Formula & Space group & System & Method & Remark & Result \\
\hline
Ga$_{5}$N$_{2}$P$_{2}$As & Imm2 & - & PBEsol & - & v$_{t}$ (polycrystal) 3.413 km s⁻¹; θ$_{D}$ from the mean sound velocity 443.4 K \\
Sn5SiGe6 & P3m1 & -2% biaxial strain in the (0001) plane & PET-OMAD-S (machine-learned potential) & - & elastic strain energy 7.691 meV/atom; average in-plane stress (σ$_{xx}$ + σ$_{yy}$)/2 (tensile > 0) -2.308 GPa \\
ZrGaAl$_{2}$ & P4/mmm & - & LDA & - & near-Fermi-level density of states (DOS, window half-width ≈ 0.2 eV) 0.459 states/eV per atom; mean carrier speed at the Fermi energy 6.855 10⁵ m/s; G$_{H}$ 60.77 GPa; polycrystalline Young's modulus (Hill) 154.4 GPa; C11 187.1 GPa; C12 89.74 GPa \\
LiSb$_{3}$O$_{4}$Br$_{2}$ & Amm2 & (100) biaxial strain, ε = -2% & DD-RSH-CAM & - & calculated band gap E$_{g}$ 2.87 eV \\
W2Mn3Co & R-3m & on the lattice of Nb2Mn3Co & PBEsol & - & calculated band gap E$_{g}$ 0.00 eV \\
MoRu2Al6 & Fmmm & -0.5% biaxial strain in the (001) plane & PBEsol & - & near-Fermi-level density of states (DOS, window half-width ≈ 0.2 eV) 0.688 states/eV per atom; elastic strain energy 0.678 meV/atom; average in-plane stress (σ$_{xx}$ + σ$_{yy}$)/2 (tensile > 0) -1.556 GPa \\
ZnN6 & C2 & -1% biaxial strain in the (001) plane & optPBE-vdW & doubtful & conduction-band effective mass 1.74 m₀ \\
ZrNb$_{2}$Pt & Ama2 & - & r2SCAN & - & longest center-to-vertex distance in the Zr coordination polyhedron 3.250 Å \\
Ba3Te2O9 & R-3m & - & WC & - & calculated band gap E$_{g}$ 0.21 eV \\
InNi$_{5}$ & P$\bar{6}$2m & - & MACE-MPA-0 (machine-learned potential) & without LO-TO splitting & highest optical phonon frequency at Γ 251 cm-1 \\
Cs$_{2}$LiInCl$_{6}$ & Fm$\bar{3}$m & - & HSE06 & - & Voigt-Reuss-Hill Poisson ratio ν$_{VRH}$ 0.300; isotropic aggregate V$_{P}$ 3.123 km s⁻¹; v$_{t}$ (polycrystal) 1.671 km s⁻¹; θ$_{D}$ from the mean sound velocity 182.8 K \\
NaRhBr$_{6}$ & R$\bar{3}$ & - & r2SCAN & - & ΔE$_{f}$ -0.73 eV/atom \\
Na$_{2}$SiMoN$_{4}$ & I$\bar{4}$ & - & AM05 & doubtful & harmonic mean of the directional hole effective masses 1.593 m₀ \\
BaRh$_{2}$S$_{6}$ & P$\bar{3}$1m & - & r²SCAN-L & - & calculated band gap E$_{g}$ 0.00 eV \\
Ge$_{2}$Te$_{3}$ & P$\bar{3}$1m & - & HSE06 & - & calculated band gap E$_{g}$ 0.00 eV \\
Ba2PtNi3 & R-3m & - & WC & - & ΔE$_{f}$ -0.16 eV/atom \\
CaHgAs & C2/m & - & PBEsol+D3 & doubtful: the gap is so narrow that the bands may be inverted & harmonic mean of the directional hole effective masses 0.231 m₀ \\
Sr$_{4}$PbSeI$_{2}$ & P2/m & - & r2SCAN & doubtful: the gap is so narrow that the bands may be crossed or inverted & calculated smallest direct gap 0.118 eV \\
TaW$_{3}$Cu$_{2}$ & Cmmm & -3% [010] uniaxial strain & r²SCAN+SOC & - & near-Fermi-level density of states (DOS, window half-width ≈ 0.2 eV) 0.647 states/eV per atom \\
Cd4ZnSTe4 & R3m & - & Stillinger-Weber (force field) & - & bulk elastic modulus 48 GPa \\
YNi$_{4}$B & P6/mmm & at 2.5 GPa & vdW-DF2 & - & near-Fermi-level density of states (DOS, window half-width ≈ 0.4 eV) 0.551 states/eV per atom \\
ordered Mg$_{0.75}$Zn$_{0.25}$Se$_{0.25}$Te$_{0.75}$ & P3m1 & - & r2SCAN & - & mass density 4.087 g/cm3; mean nearest-neighbour (NN) spacing 2.660 Å; unit-cell parameter a 4.412 Å; c lattice constant 14.46 Å; mean bond length between the Mg site and its 4 nearest neighbours 2.717 Å \\
TaZnAl2 & I4/mmm & - & SevenNet-l3i5 (machine-learned potential) & - & G$_{H}$ 38.01 GPa; polycrystalline Young's modulus (Hill) 104.1 GPa; C11 174.8 GPa; C12 165.1 GPa; C13 72.02 GPa; C33 233.2 GPa \\
Sr₂ZrIrO₆ & C2/m & at p = 4 GPa & r2SCAN & - & longest center-to-vertex distance in the O coordination polyhedron 2.057 Å; volume strain ε$_{V}$ -2.117 % \\